Relaxed structures from a DFT study of these cases:
- a Ga dangling bond (backed by three N) with added H near the interface of HfO2 on GaN(0001)
- a Ga dangling bond (backed by three N) near the interface of HfO2 on GaN(0001)

They can include metastable forms and reference structures, such as a clean host or a free molecule. Learned potentials proposed many of the starting structures, and made any amorphous part.

A periodic cell (Ga75H4Hf36N75O73, charge +2), relaxed in r2SCAN:
263
Lattice="11.4785 0 0 -0.4415 11.47 0 0.3635 -0.1144 23.3649" pbc="T T T"
N 6.719 0.419 0.075
N 8.955 2.598 0.092
N 5.779 3.376 0.087
N 2.569 3.971 0.104
N 4.893 6.374 0.112
N 1.832 7.021 0.108
N 10.248 7.868 0.096
N 1.002 10.252 0.11
N 0.561 1.577 0.197
N 10.981 4.72 0.156
N 6.989 8.63 0.197
N 4.163 9.343 0.218
N 8.01 5.635 0.269
N 9.322 10.916 0.318
N 3.67 0.972 0.366
Ga 4.368 4.568 0.708
Ga 0.552 8.423 0.688
Ga 8.81 9.069 0.709
Ga 8.482 0.846 0.777
Ga 10.728 2.915 0.829
Ga 7.547 3.787 0.776
Ga 1.264 5.264 0.78
Ga 9.835 6.107 0.822
Ga 5.846 10.086 0.818
Ga 2.793 10.597 0.776
Ga 5.393 1.63 0.863
Ga 2.247 2.205 0.879
Ga 6.623 6.856 0.933
Ga 3.545 7.594 0.857
Ga -0.352 11.365 0.977
N 8.467 0.759 2.747
N 4.44 4.572 2.713
N 0.512 8.39 2.698
N 8.879 9.133 2.715
N 5.379 1.539 2.798
N 2.266 2.254 2.819
N 10.678 3 2.795
N 7.576 3.813 2.752
N 1.357 5.317 2.75
N 9.777 6.1 2.778
N 6.663 6.853 2.84
N 3.573 7.618 2.794
N 5.824 9.975 2.778
N 2.728 10.665 2.762
N -0.38 11.409 2.873
Ga 6.711 0.269 3.423
Ga 3.612 0.976 3.403
Ga 8.9 2.531 3.411
Ga 5.798 3.334 3.39
Ga 2.695 4.055 3.397
Ga 11.087 4.801 3.411
Ga 8.02 5.585 3.427
Ga 4.888 6.329 3.416
Ga 1.798 7.101 3.393
Ga 10.224 7.891 3.379
Ga 7.131 8.659 3.403
Ga 4.061 9.408 3.395
Ga 0.983 10.131 3.422
Ga 9.304 10.907 3.41
Ga 0.507 1.74 3.462
N 5.801 3.312 5.344
N 10.211 7.887 5.349
N 6.699 0.239 5.364
N 3.599 0.991 5.351
N 0.495 1.759 5.398
N 8.896 2.527 5.372
N 2.7 4.065 5.355
N 11.088 4.818 5.372
N 8.008 5.595 5.377
N 4.905 6.356 5.362
N 1.809 7.113 5.356
N 7.127 8.65 5.359
N 4.044 9.404 5.351
N 0.949 10.159 5.373
N 9.321 10.926 5.364
Ga 8.458 0.74 6.018
Ga 5.369 1.516 5.969
Ga 2.271 2.272 5.985
Ga 10.654 3.044 6.036
Ga 7.57 3.808 5.997
Ga 4.468 4.576 5.988
Ga 1.37 5.334 6.011
Ga 9.774 6.107 6.014
Ga 6.671 6.873 6.006
Ga 3.574 7.63 5.999
Ga 0.486 8.381 6.019
Ga 8.885 9.152 6.025
Ga 5.803 9.924 6.001
Ga 2.718 10.677 5.994
Ga 11.087 11.437 6.003
N 5.381 1.494 7.904
N 2.276 2.27 7.924
N 7.582 3.799 7.944
N 4.484 4.573 7.926
N 5.799 9.912 7.945
N 2.713 10.677 7.936
N 11.532 -0.017 7.95
N 8.464 0.723 7.966
N 10.668 3.047 8.003
N 1.376 5.333 7.972
N 9.772 6.104 7.973
N 6.67 6.877 7.963
N 3.573 7.626 7.955
N 0.481 8.383 7.972
N 8.887 9.156 7.978
Ga 3.617 1 8.54
Ga 5.804 3.275 8.535
Ga 6.689 0.215 8.591
Ga 0.53 1.75 8.604
Ga 8.891 2.504 8.59
Ga 2.726 4.048 8.552
Ga 11.092 4.846 8.646
Ga 7.999 5.595 8.587
Ga 4.902 6.354 8.6
Ga 1.815 7.119 8.614
Ga 7.123 8.661 8.642
Ga 4.042 9.406 8.598
Ga 0.938 10.18 8.57
Ga 10.192 7.88 8.653
Ga 9.351 10.927 8.65
N 6.695 0.203 10.53
N 3.639 1.01 10.458
N 5.809 3.257 10.454
N 2.76 4.038 10.482
N 7.972 5.589 10.53
N 4.025 9.416 10.546
N 0.929 10.198 10.499
N 0.561 1.765 10.57
N 8.889 2.483 10.553
N 4.873 6.358 10.559
N 1.791 7.118 10.589
N 10.178 7.882 10.607
N 7.111 8.681 10.589
N 9.373 10.934 10.608
N 11.099 4.858 10.65
Ga 2.365 2.269 11.137
Ga 10.668 3.03 11.083
Ga 7.542 3.785 11.056
Ga 4.52 4.531 11.128
Ga 1.463 5.279 11.145
Ga 0.46 8.451 11.129
Ga 2.702 10.722 11.085
Ga 8.435 0.671 11.18
Ga 5.39 1.498 11.164
Ga 6.661 6.896 11.151
Ga 3.557 7.658 11.199
Ga 11.574 -0.018 11.267
Ga 9.693 6.12 11.305
Ga 5.762 9.946 11.278
Ga 8.871 9.162 11.36
O 10.595 2.803 12.93
O 7.509 3.669 12.916
O 4.814 4.225 12.944
O 2.067 5.269 12.946
H 8.846 9.248 12.908
O 2.497 11.038 12.86
O 5.369 1.289 12.961
O 2.502 2.399 13.023
O 6.406 6.896 12.986
O 0.622 8.63 12.996
O 0.328 0.087 13.131
O 8.303 0.609 13.093
O 9.235 6.233 13.072
O 3.385 7.87 13.076
O 5.622 9.933 13.129
Hf 8.812 2.47 13.906
Hf 1.532 7.047 13.893
Hf 0.696 1.939 13.995
Hf 6.462 5.1 14.092
Hf 3.923 0.828 14.168
Hf 5.136 8.038 14.183
Hf 3.356 4.347 14.34
Hf 1.23 10.201 14.335
O 4.709 6.027 14.613
Hf 6.882 11.087 14.634
O 11.439 5.981 14.678
Hf 9.432 6.19 15.011
O 6.818 9.008 14.959
O 8.934 4.11 15.053
O 1.89 0.814 15.155
O 1.486 3.415 15.21
O 3.088 10.442 15.154
O 10.46 1.849 15.371
O 3.986 2.542 15.446
O 2.42 5.919 15.43
O 5.565 0.391 15.544
O 7.752 1.7 15.516
O 1.448 8.283 15.478
O 7.434 6.337 15.572
O 6.043 4.098 15.78
O -0.147 10.174 15.798
O 8.55 10.725 15.867
O 4.298 8.373 16.11
O 9.703 7.946 16.222
Hf 0.698 4.957 16.33
Hf 7.837 8.836 16.638
Hf 10.705 0.18 16.675
Hf 6.016 2.223 16.697
Hf 4.193 10.385 16.845
Hf 9.371 3.142 16.901
O 9.982 5.264 16.851
Hf 2.529 2.212 17.025
Hf 2.99 7.13 17.004
O 6.242 10.169 17.116
Hf 0.003 8.597 17.164
O 4.663 5.865 17.308
O 2.429 4.349 17.369
Hf 6.696 5.459 17.413
O 0.844 1.22 17.541
O 0.721 6.603 17.524
O 7.546 3.441 17.588
O 11.381 3.631 17.64
O 3.553 0.511 17.694
O 2.076 8.91 17.85
O 6.916 7.5 17.904
O 9.808 1.439 18.047
O 4.433 2.826 18.092
O 10.658 10.204 18.197
O 6.12 0.922 18.352
O 8.217 9.576 18.65
Hf 3.844 4.726 18.782
O 8.427 5.775 18.818
O 4.437 9.837 18.84
Hf 10.405 5.602 18.859
O 3.082 6.727 19.084
O 10.383 7.638 19.132
Hf 6.393 10.566 19.14
Hf 11.536 2.255 19.189
O 5.881 4.84 19.239
O 2.157 2.699 19.327
Hf 4.32 1.139 19.606
O 10.075 3.704 19.657
Hf 7.955 7.585 19.688
Hf 2.859 8.949 19.701
Hf 9.65 10.479 19.945
O 11.401 0.57 20.319
O 2.341 10.748 20.32
O 8.363 0.167 20.419
O 6.459 8.917 20.416
O 5.707 0.048 20.735
O 5.537 2.504 20.692
O 1.337 5.118 20.699
O 1.338 7.91 20.812
O 3.898 4.712 20.942
O 9.037 8.759 21.013
Hf 6.165 4.401 21.139
O 10.061 5.89 21.087
O 3.994 7.954 21.14
O 6.902 6.458 21.166
O 11.173 9.867 21.246
O 0.219 2.845 21.314
O 7.934 3.405 21.277
Hf 10.834 7.832 21.283
O 2.959 1.482 21.36
Hf 2.162 3.349 21.395
Hf 2.622 6.444 21.358
Hf 7.086 1.324 21.469
Hf 1.443 -0.048 21.595
Hf 9.994 3.919 21.668
Hf 5.801 8.009 22.012
H 8.28 5.751 22.639
H 3.984 0.952 22.709
H 9.791 10.801 22.671
